DFT results

Task: estimate the PBE result for LiMn5Ge2 (I-42d).
Answer: volume 12.1 Å³ per atom